Relaxed structures from a DFT study of a Ge vacancy near the interface of HfO2/SiO2 on Si0.75Ge0.25(001) strained to Si

They can include metastable forms and reference structures, such as a clean host or a free molecule. Learned potentials proposed many of the starting structures, and made any amorphous part.

A periodic cell (Ge43H8Hf66O260Si200), relaxed in HSE06:
577
Lattice="10.8885 10.8885 0 -10.8885 10.8885 0 1.0626 -0.3853 38.1647" pbc="T T T"
O -8.029 13.643 0.035
O 2.851 13.642 0.122
O -2.562 8.124 0.157
Si -1.407 9.262 0.225
Si -6.838 14.76 0.18
O -2.566 19.015 0.168
Si -1.406 20.152 0.227
Si 1.6 1.751 0.293
Si 1.995 7.042 0.294
Si -6.796 9.406 0.299
Si 4.085 9.354 0.329
Si 4.052 14.743 0.251
Si 2.005 17.977 0.32
Si -3.67 6.978 0.426
Si 1.602 12.625 0.351
Si -3.678 17.866 0.427
Si -1.703 3.571 0.517
Si -3.409 12.671 0.502
Si 7.537 12.688 0.524
Si -1.78 14.455 0.534
Si 0.26 8.125 1.515
Ge -8.066 10.972 1.537
Si 0.251 19.052 1.547
Si 3.069 5.473 1.617
Ge 2.835 10.928 1.564
Si -5.239 13.672 1.588
Si 5.697 13.66 1.631
Ge -5.297 8.182 1.651
Ge 5.601 8.151 1.691
Si -2.393 10.931 1.654
Si 8.544 10.93 1.677
Si 3.063 16.397 1.651
Ge 0.133 2.772 1.789
Ge -2.56 5.377 1.754
Ge 0.056 13.638 1.776
Ge -2.614 16.275 1.791
Si 4.31 12.25 2.945
Si -6.78 12.469 2.901
Ge 1.875 3.946 3.043
Si -0.992 6.707 2.961
Si 1.522 9.507 2.989
Si -9.356 9.576 2.998
Ge 7.032 9.609 2.998
Ge -3.926 9.66 2.992
Ge 1.545 15.102 3.005
Si -1.081 17.679 2.98
Si 4.318 6.739 3.122
Si -6.557 6.807 3.124
Si -1.06 1.304 3.187
Si -3.955 4.089 3.155
Si -1.136 12.174 3.185
Si -4.033 14.959 3.153
Ge -2.465 8.137 4.34
Ge 2.935 13.617 4.35
Si -2.511 2.706 4.432
Si 0.354 5.344 4.414
Si -7.976 8.221 4.377
Si 2.909 8.164 4.373
Si 5.616 10.921 4.391
Si -5.409 11.063 4.367
Si -2.571 13.595 4.427
Si 0.191 16.393 4.449
Ge -2.485 19.037 4.38
Si -5.234 5.472 4.52
Si 0.253 10.835 4.474
Si -10.449 11.025 4.524
Si 5.423 5.25 4.56
Si 6.99 12.253 5.749
Si 1.565 17.749 5.749
Si 3.865 3.726 5.793
Si -1.109 4.073 5.784
Si 6.936 6.725 5.799
Si -3.838 6.828 5.822
Si 1.574 6.803 5.752
Si -1.15 9.506 5.77
Si 4.278 9.527 5.763
Si -6.621 9.588 5.774
Si 1.586 12.249 5.796
Si -3.954 12.264 5.756
Si -1.176 14.975 5.774
Si 4.259 14.988 5.778
Si -1.063 20.482 5.759
Si 1.895 1.675 5.878
Si -5.229 8.211 7.148
Ge -2.557 10.878 7.118
Ge 8.374 10.887 7.129
Si 0.199 13.614 7.147
Ge 5.617 13.601 7.136
Ge 2.902 16.367 7.149
Si 0.249 2.747 7.204
Ge 2.877 5.411 7.177
Si -2.459 5.464 7.158
Ge 0.176 8.117 7.156
Si 5.642 8.159 7.153
Si 2.96 10.916 7.156
Si -7.908 10.962 7.212
Ge -5.351 13.577 7.155
Si -2.518 16.343 7.159
Ge 0.183 19.049 7.165
Si -1.137 1.358 8.523
Ge -3.882 4.116 8.527
Si -6.569 6.823 8.518
Si 4.313 6.776 8.527
Ge 1.559 9.55 8.526
Si 7.01 9.514 8.533
Ge -9.332 9.578 8.547
Si -1.168 12.246 8.501
Ge -3.936 15.002 8.527
Si 1.533 14.989 8.53
Si 1.51 4.124 8.626
Si -1.168 6.788 8.604
Si -3.885 9.53 8.565
Si 4.29 12.249 8.569
Si -1.187 17.686 8.57
Si -6.575 12.225 8.662
Si 2.941 2.786 9.928
Si -5.259 5.47 9.924
Ge 2.951 8.146 9.934
Ge -7.922 8.173 9.941
Si -2.534 8.175 9.94
Si 8.352 8.175 9.932
Si 0.131 10.878 9.89
Si 5.689 10.899 9.91
Si 11.028 10.887 9.925
Ge -2.556 13.569 9.926
Ge 8.364 13.582 9.94
Si 2.939 13.673 9.88
Si 0.191 16.333 9.924
Si 0.179 5.459 10.001
Si 5.615 5.458 9.957
Si -5.181 10.888 9.979
Si 1.544 1.386 11.145
Si 1.541 12.272 11.103
Si -1.207 4.103 11.303
Si -3.914 6.822 11.276
Si 1.555 6.81 11.346
Si 6.976 6.825 11.275
Si -6.519 9.536 11.302
Si -1.2 9.538 11.345
Si 4.369 9.539 11.26
Si 9.684 9.534 11.346
Si -1.205 14.994 11.254
Si 4.301 14.998 11.331
Si 1.551 17.69 11.304
Si 4.299 4.105 11.376
Si -3.881 12.223 11.415
Si 6.997 12.218 11.377
Ge -7.937 10.979 12.511
Ge 2.947 10.979 12.478
Ge 0.154 13.534 12.517
Ge 0.159 2.648 12.554
Ge -2.581 5.468 12.695
Si 2.969 5.532 12.717
Si 0.195 8.182 12.687
Ge 5.676 8.183 12.741
Si 5.651 13.613 12.738
Ge -2.567 16.354 12.676
Si 2.968 16.416 12.682
Si 0.199 19.057 12.669
Ge -5.21 8.169 12.757
Si -2.55 10.852 12.807
Si 8.328 10.856 12.792
Si -5.233 13.611 12.772
Ge 1.554 4.068 13.889
Si -9.257 9.579 13.87
Si 1.639 9.592 13.866
Ge 1.55 14.953 13.855
Si 4.274 12.214 14.043
Si -1.163 6.842 14.069
Si -6.61 12.208 14.075
Si -1.12 12.199 14.057
Si 9.756 12.191 14.064
Si -1.157 17.727 14.059
Si 4.232 6.913 14.188
Si -3.91 14.988 14.154
Si 6.962 14.978 14.151
Si 4.221 17.785 14.183
Ge -3.861 9.507 14.348
Ge 7.027 9.514 14.339
Si 2.628 2.489 15.231
Si 0.004 5.2 15.222
Si 2.63 13.387 15.212
Si 0.016 16.088 15.209
Si 0.538 0.163 15.294
Si -2.199 2.955 15.31
Si -7.643 8.758 15.344
Si 3.252 8.774 15.342
Si 0.548 11.064 15.29
Si -2.186 13.849 15.309
Si -5.062 5.744 15.447
Si 5.84 5.755 15.447
Si -5.843 10.406 15.389
Si 5.048 10.424 15.373
Si -2.648 7.814 15.63
Si 8.25 7.821 15.622
O 1.552 1.367 15.728
O 1.563 12.265 15.726
O -1.1 4.092 15.775
O -1.081 14.98 15.776
O -3.835 6.73 15.882
O 7.064 6.741 15.887
H 0.758 5.808 16.337
H 0.783 16.694 16.316
O 3.053 3.281 16.58
O -2.725 13.082 16.647
O 3.052 14.186 16.56
O 0.304 10.245 16.694
O 8.155 13.08 16.653
O 0.301 21.124 16.701
O 2.475 8.654 16.814
H -5.601 10.826 16.799
H 5.289 10.863 16.778
O 2.473 19.531 16.819
O 5.124 5.391 16.865
O 5.115 16.28 16.87
O -2.001 8.054 17.124
O -1.984 18.951 17.114
Si 1.274 9.361 17.668
Si 1.277 20.246 17.673
Si 2.585 3.374 18.122
Si -3.03 13.597 18.149
Si 2.583 14.259 18.104
O -4.42 14.42 18.054
O 6.472 14.43 18.059
O 1.067 3.978 18.235
O -0.851 5.906 18.172
Si 7.857 13.598 18.154
O 1.066 14.864 18.226
O -0.844 16.797 18.161
Si 5.313 4.638 18.272
Si 5.308 15.527 18.275
Si -1.101 7.493 18.36
O 0.328 8.246 18.358
Si -1.096 18.384 18.356
O 0.333 19.137 18.373
O -1.665 3.464 18.633
O -1.667 14.359 18.629
O 2.658 12.781 18.723
O 3.824 4.211 18.781
Si -0.389 4.481 18.808
O -8.926 10.262 18.826
O 1.951 10.257 18.832
O -8.223 12.791 18.755
O 3.821 15.086 18.777
Si -0.388 15.372 18.8
O -3.418 12.378 19.111
O 7.46 12.382 19.116
O 5.944 5.559 19.445
O -4.959 5.563 19.451
Si -8.836 11.636 19.681
Si 2.052 11.64 19.671
O -1.868 7.745 19.793
O -1.872 18.63 19.786
O 0.548 1.248 20.047
O 0.55 12.148 20.044
O -4.229 10.071 20.131
O 6.653 10.072 20.131
O -0.179 4.708 20.38
Si -3.363 11.431 20.404
Si 7.519 11.431 20.406
O -0.178 15.598 20.373
O -1.772 11.139 20.613
O 9.11 11.136 20.609
Si -4.52 5.183 20.964
O -7.976 11.457 21.029
O 2.917 11.47 21.018
Si -4.515 16.071 20.962
Si -0.513 1.02 21.216
O -3.079 4.529 21.244
Si -0.506 11.913 21.216
O -3.075 15.416 21.248
Si -1.699 7.981 21.39
Si -1.697 18.869 21.383
Hf -4.9 8.792 21.453
Hf 5.988 8.792 21.456
O 5.265 15.047 21.599
O -5.623 15.05 21.594
O -4.525 6.654 21.664
O 6.367 6.655 21.66
O 3.234 5.76 21.831
O -0.544 8.942 21.786
O -3.832 12.097 21.789
O 7.055 12.096 21.793
O 3.238 16.649 21.833
O -0.537 19.827 21.773
Hf -1.19 4.454 21.989
O -6.743 8.228 22.047
O 4.144 8.226 22.034
Hf -1.184 15.346 21.986
O -0.868 2.404 22.057
O -0.863 13.296 22.059
O -1.583 6.567 22.232
O -3.049 8.551 22.199
O 7.844 8.552 22.196
O -1.58 17.456 22.227
O 2.842 3.147 22.332
O 1.549 7.708 22.311
O 2.84 14.037 22.331
O 1.549 18.592 22.315
Si 3.875 4.37 22.354
Si 3.874 15.258 22.357
O 0.14 0.272 22.498
Si 3.008 7.191 22.531
O 0.154 11.165 22.494
Si 3.008 18.077 22.537
O -5.481 10.254 22.735
O 5.408 10.253 22.737
Hf -7.764 11.922 22.937
Hf 3.125 11.925 22.929
O 0.376 4.802 23.309
Hf 0.693 9.236 23.294
O 0.379 15.69 23.311
Hf 0.69 20.121 23.292
O -8.304 9.956 23.446
O 2.591 9.961 23.442
Hf -3.324 6.629 23.487
Hf -3.32 17.52 23.484
Hf -4.318 11.734 23.68
Hf 6.568 11.734 23.683
O -6.007 12.822 23.73
O 4.878 12.82 23.733
O 1.572 1.819 23.878
O 1.579 12.708 23.884
O 3.83 4.601 24.008
O -4.431 5.005 23.989
O 3.829 15.488 24.012
O -4.428 15.897 23.985
Hf -0.464 1.54 24.111
O -2.046 4.861 24.108
Hf -0.459 12.431 24.111
O -2.043 15.751 24.105
O 3.341 7.213 24.203
O -5.019 7.603 24.211
O 5.871 7.606 24.203
O -2.49 12.868 24.16
O 8.394 12.87 24.163
O 3.339 18.097 24.208
Hf 1.832 3.829 24.334
Hf -6.453 9.191 24.285
Hf 4.436 9.194 24.289
Hf 1.834 14.717 24.34
O 0.564 7.828 24.822
O 0.564 18.715 24.823
Hf -0.474 6.032 24.887
O -2.172 7.436 24.941
O -0.253 10.611 24.895
O 10.631 10.609 24.896
Hf -0.473 16.919 24.89
O -2.17 18.325 24.942
Hf 5.032 5.917 25.148
O -4.678 10.153 25.051
O 6.212 10.153 25.055
O -7.187 11.219 25.224
O 3.704 11.215 25.233
Hf -3.4 14.493 25.172
Hf 7.487 14.493 25.179
Hf 5.031 16.802 25.155
O 0.105 3.062 25.417
O 0.108 13.95 25.421
O 1.366 5.482 25.613
O 1.366 16.371 25.618
O -4.324 12.564 25.682
O 6.563 12.564 25.687
Hf -6.361 13.076 25.861
Hf 4.526 13.072 25.868
O 2.703 3.004 26.047
O 2.704 13.894 26.056
O -5.313 14.895 26.088
O 5.573 14.892 26.096
Hf 2.147 7.313 26.17
O -7.19 8.773 26.186
O 3.7 8.77 26.187
Hf 2.147 18.202 26.174
O -4.199 6.263 26.49
O 6.688 6.269 26.488
O 3.745 6.023 26.666
O -2.286 9.764 26.678
O 8.601 9.762 26.681
O 3.744 16.912 26.673
O -1.11 5.994 26.764
O -1.11 16.884 26.767
Hf -2.595 7.575 26.941
Hf 8.294 7.577 26.942
Hf -0.367 10.424 26.949
Hf 10.52 10.425 26.95
Hf -4.069 10.639 26.911
Hf 6.819 10.641 26.916
O 1.448 0.77 27.015
O 1.275 9.117 27.034
O 1.452 11.657 27.022
O 1.272 20.006 27.035
O -2.913 3.749 27.074
Hf -7.878 10.468 27.07
Hf 3.014 10.465 27.075
O -2.91 14.641 27.066
O -0.968 1.453 27.203
O -0.963 12.34 27.203
Hf 0.927 2.708 27.316
Hf 0.932 13.595 27.323
O -6.205 11.785 27.502
O 4.685 11.784 27.511
O -4.387 8.817 27.719
O 6.499 8.822 27.725
Hf -4.386 4.913 28.06
Hf -4.384 15.806 28.054
O 1.933 6.895 28.225
O -0.92 7.93 28.179
O 1.933 17.786 28.231
O -0.922 18.817 28.183
O -3.635 12.026 28.334
O 7.254 12.024 28.343
O -0.51 3.911 28.359
O -0.51 14.799 28.361
O 2.235 3.779 28.474
Hf -2.023 13.383 28.535
Hf 8.866 13.384 28.543
O 2.235 14.671 28.485
Hf 3.372 5.463 28.649
O -5.987 14.569 28.623
O 4.901 14.566 28.635
O -2.871 6.17 28.704
Hf 3.37 16.354 28.658
O -2.871 17.06 28.706
Hf -0.939 5.855 28.906
Hf -0.939 16.742 28.907
O -5.678 6.393 29.008
O 5.209 6.395 29.006
O -8.126 9.714 29.034
O 2.766 9.71 29.037
O -0.272 10.323 29.029
O 10.612 10.323 29.028
Hf 0.825 8.505 29.137
Hf 0.821 19.393 29.139
Hf -5.301 12.768 29.349
Hf 5.59 12.766 29.365
O 0.907 1.864 29.512
Hf -5.122 8.329 29.549
O 0.919 12.753 29.522
Hf 5.764 8.332 29.555
O 7.29 14.348 29.573
O -3.595 14.354 29.563
O -5.488 10.479 29.798
O 5.398 10.48 29.812
O -7.165 12.394 30.046
O 3.726 12.392 30.064
O 0.168 6.933 30.272
O 0.169 17.817 30.274
Hf 2.344 2.963 30.355
O -1.628 12.753 30.422
O 9.258 12.754 30.432
Hf 2.354 13.855 30.368
O 2.883 5.099 30.53
O -3.512 8.208 30.534
O 7.374 8.217 30.542
O 2.892 15.987 30.544
Hf -7.279 10.364 30.676
Hf 3.603 10.361 30.686
Hf -0.001 11.369 30.74
Hf 10.882 11.367 30.741
O -1.354 4.645 30.908
O -1.347 15.524 30.923
O 0.897 9.352 31.044
O 0.885 20.237 31.046
O -6.475 8.48 31.056
O 4.41 8.478 31.06
O -5.038 13.374 31.387
O 5.851 13.377 31.411
Hf -2.965 14.123 31.553
Hf 7.922 14.12 31.565
O 1.938 0.838 31.743
O 1.054 3.679 31.818
O 1.942 11.727 31.764
O 1.064 14.566 31.831
Si -0.313 4.491 32.121
Si -3.177 8.403 32.099
Si 7.711 8.402 32.108
Si -0.306 15.371 32.137
O 3.502 3.377 32.21
O 3.511 14.269 32.232
O -3.816 15.804 32.246
O -3.816 4.915 32.258
Hf 0.269 7.861 32.305
Hf 0.267 18.744 32.308
O 2.395 7.206 32.419
O -1.719 7.842 32.36
O -1.012 10.98 32.433
O 9.877 10.981 32.44
O 2.396 18.093 32.422
O -1.721 18.722 32.363
O -3.426 9.948 32.476
O 7.467 9.943 32.5
Hf 2.51 5.179 32.609
Si -6.066 13.473 32.65
Hf 2.517 16.067 32.627
Si 4.829 13.477 32.682
O 0.348 5.805 32.769
O -3.077 12.59 32.787
O 7.812 12.587 32.8
O 0.353 16.69 32.781
O -4.382 7.585 32.916
O 6.505 7.582 32.92
O -7.689 9.831 32.852
O 3.208 9.832 32.864
O -6.645 11.992 33.01
O 4.248 11.997 33.042
O 4.731 5.944 33.105
Hf -6.836 7.949 33.121
Hf 4.054 7.944 33.124
Si -2.48 11.131 33.08
Si 8.412 11.13 33.097
Si -8.156 11.354 33.132
O 4.731 16.838 33.109
O -1.129 3.586 33.23
Si 2.739 11.354 33.153
O -1.108 14.461 33.248
Si -4.51 5.938 33.259
Si 6.379 5.932 33.256
O -5.456 14.18 33.982
O 5.431 14.179 34.023
O 0.289 8.709 34.1
O 0.288 19.594 34.102
O 1.903 0.786 34.439
O 1.917 11.669 34.469
O 2.435 5.194 34.569
O 2.451 16.089 34.59
O -3.709 5.847 34.677
O -2.626 10.945 34.702
O 8.274 10.951 34.721
O -3.702 16.723 34.67
Si -0.911 3.432 34.888
Si -0.903 14.308 34.906
O 3.413 7.601 34.977
O 3.419 18.502 34.98
O 0.617 2.89 35.217
O 0.623 13.762 35.26
O -1.266 4.904 35.434
O -1.633 7.458 35.421
O -2.09 13.371 35.431
O 8.798 13.384 35.431
O -1.263 15.782 35.446
O -1.629 18.337 35.419
O 3.483 2.521 35.455
Si -0.136 8.127 35.534
O 3.491 13.402 35.507
Si -5.781 13.664 35.507
Si -0.135 19.012 35.536
Si 1.948 1.957 35.567
Si -2.407 6.055 35.635
Si 2.436 6.439 35.593
Si 1.958 12.83 35.608
Si 5.116 13.66 35.552
Si -2.405 16.934 35.636
Si 2.447 17.341 35.608
Si -3.085 12.114 35.714
Si 7.82 12.119 35.738
O -4.695 12.441 35.652
O 6.208 12.442 35.691
O 0.931 6.968 35.878
O 0.936 17.857 35.881
O -5.447 14.673 36.741
O -0.072 9.188 36.795
O 5.439 14.651 36.808
O -0.076 20.074 36.795
O 1.853 1.258 37.019
O 2.834 5.86 37.06
O -3.017 5.977 37.137
O 1.875 12.127 37.063
O 2.849 16.789 37.085
O -3.019 16.868 37.135
H -5.091 9.588 37.25
O -2.78 11.646 37.219
O 8.151 11.663 37.242
H 5.825 9.539 37.299
H -0.165 3.623 37.356
H -0.247 14.541 37.382
O -6.875 7.947 38.009
O 4.046 7.872 37.997
